Computed values

1. (101)-oriented Co2TlSe2 surface (I4/mmm), 3.6 Å film: BEEF-vdW electron work function 4.6 eV
2. VCo2Ga (Fm-3m): PBEsol+DMFT largest paramagnetic-state d-shell local moment at long times 0.561 Bohr magnetons, largest instantaneous d-shell magnetic moment 1.822 Bohr magnetons
3. (010)-oriented Ca4PBr5 surface (C2/m), 8.3 Å film: HSE06 surface energy γ 0.5 J m⁻²
4. ordered Ba0.75Ca0.25 (P4/mmm): PBEsol E_f 0.0 eV atom⁻¹
5. (100)-oriented Y5PtS4 surface (I4/mmm), 5.9 Å film: r2SCAN+SOC calculated energy band gap 0.0 eV
6. CuGa2Te4, thin (101)-oriented layer, about 10 Å thick (on the ordered crystal's own axes), with Se for the outermost Te: HSE06 electron work function 5.7 eV
7. Sr3Ta2O8 (R-3m), neutral strontium vacancy (4-fold site), 52-atom cell: r2SCAN total magnetization of the cell 2 Bohr magnetons
8. TlF (thallium fluoride), thin (010)-oriented layer, about 9 Å thick, with K for the outermost Tl: HSE06 electron affinity χ 0.9 eV
9. tetragonal SnTiO3 (P4mm): PBEsol atomic volume 13 Å³ per atom
10. Cr3C2 (chrome carbide) (R-3c), (0001)-oriented surface, 4.5 Å film: PBEsol mean nearest-neighbour distance 1.864 Å, film thickness (nucleus to nucleus) 4.101 Å, minimum interatomic distance 1.853 Å
11. ZrPd14Bi (P4/mmm), neutral N interstitial, 32-atom cell, from the pure elements: r2SCAN E_form 1.8 eV
12. ScAg3Zn2 (P6_3/mmc): PBEsol E_f -0.2 eV atom⁻¹